Calculations on substitutional Li on the Al site next to substitutional Ti on the Al site in wurtzite AlN (#186) (charge +1, spin 1, about C1 symmetry, nucleus: N with 3 Al at 1.89 to 1.92 Å and 1 Li at 2.16 Å, with the most spin) with HSE (remark: the ground state is unsure) yield a spin-up minus spin-down p occupation in the atom's PAW sphere of 0.494 electrons.
With HSE, we obtain for Y on Al's site next to Zn on Al's site in α-Al2O3 (R-3c) (charge +1, spin 1, about C1 symmetry, nucleus: O with 3 Al at 1.89 to 1.96 Å, 2.79 Å from the atom with the most spin) a spin-up minus spin-down p occupation in the atom's PAW sphere of 0.571 electrons.
Calculations on substitutional Al on the Zr site next to substitutional Ti on the Hf site in ZrHfO₄ (#7) (polar orthorhombic phase, Hf and Zr in alternate (001) planes, charge -2, spin 1/2, about C1 symmetry, nucleus: O with 1 Ti at 2.03 Å, 1 Zr at 2.06 Å and 1 Hf at 2.11 Å, 2.03 Å from the atom with the most spin) with HSE yield a spin-up minus spin-down p occupation in the atom's PAW sphere of -0.003 electrons.
With HSE, we obtain for substitutional Sr on the Hf site next to substitutional Y on the Hf site in polar orthorhombic HfO₂ (#29) (charge 0, spin 1/2, about C1 symmetry, nucleus: O with 2 Hf at 2.10 to 2.12 Å, 1 O at 2.33 Å and 1 Sr at 2.47 Å, with the most spin) (remark: a lower, rearranged state exists; the electron may be partly the host's own) a spin-up minus spin-down p occupation in the atom's PAW sphere of 0.584 electrons.
Calculations on Li on Ga's site next to Zr on Ga's site in β-Ga2O3 (C2/m) (charge +1, spin 1, on the Ga site with 4 O at a mean 1.84 Å and the Ga site with 6 O at a mean 2.00 Å, about C1 symmetry, nucleus: O with 1 Li at 1.95 Å and 2 Ga at 2.01 to 2.02 Å, with the most spin) with HSE yield a spin-up minus spin-down p occupation in the atom's PAW sphere of 0.725 electrons.
With HSE, we obtain for substitutional Al on the Y site in cubic Y₂O₃ (charge -1, spin 1/2, on the Y site with 6 O at a mean 2.28 Å, about C1 symmetry, nucleus: O with 1 Al at 1.85 Å and 3 Y at 2.42 to 2.47 Å, 2.47 Å from the atom with the most spin) a spin-up minus spin-down p occupation in the atom's PAW sphere of 0.008 electrons.
With HSE, we obtain for substitutional As on the N site next to interstitial H in wurtzite GaN (charge 0, spin 1/2, about Cs symmetry, nucleus: N with 4 Ga at 1.93 to 1.95 Å, 4.75 Å from the atom with the most spin, mean of 2 alike) (remark: this charge is never the stable one) a spin-up minus spin-down p occupation in the atom's PAW sphere of 0.005 electrons.
Calculations on substitutional Ca on the Zr site next to substitutional N on the O site in m-ZrO₂ (charge +2, spin 1/2, on the O site with 3 Zr at a mean 2.09 Å, about C1 symmetry, nucleus: O with 1 N at 1.33 Å, 2 Zr at 2.22 to 2.49 Å and 1 Ca at 2.30 Å, 1.33 Å from the atom with the most spin) with HSE yield a spin-up minus spin-down p occupation in the atom's PAW sphere of 0.135 electrons.
Calculations on substitutional Ga on the Mg site next to substitutional Li on the Mg site in rock salt MgO (charge -1, spin 1/2, about C2v symmetry, nucleus: O with 5 Mg at 2.05 to 2.12 Å and 1 Ga at 2.18 Å, 2.18 Å from the atom with the most spin, mean of 2 alike) with HSE (remark: this charge is never the stable one) yield a spin-up minus spin-down p occupation in the atom's PAW sphere of 0.049 electrons.